Mg5Cd (Amm2); WC (remark: doubtful); average DOS within approximately ±0.2 eV of the Fermi level 0.346 states/eV per atom
1T-NbS2; HISS; average DOS within approximately ±0.2 eV of the Fermi level 0.498 states/eV per atom; ⟨vF⟩ 5.418 10⁵ m/s
Zr4MoC4 (I4/m); WC; average DOS within approximately ±0.2 eV of the Fermi level 0.448 states/eV per atom
HfTiMo2N2 (Pm), [001]–[010] shear strain: +4.5%; HSE06 hybrid DFT; average DOS within approximately ±0.2 eV of the Fermi level 0.319 states/eV per atom
Rb2Sc2As2S (I4/mmm); WC; average DOS within approximately ±0.2 eV of the Fermi level 0.319 states/eV per atom
TiAsSe4 (P2/m); rVV10; average DOS within approximately ±0.2 eV of the Fermi level 0.456 states/eV per atom
BaRhO3 (P63/mmc); vdW-DF2; average DOS within approximately ±0.2 eV of the Fermi level 0.706 states/eV per atom
Ca3Ag2Sn (P4/mmm); DFT-LDA; average DOS within approximately ±0.2 eV of the Fermi level 0.502 states/eV per atom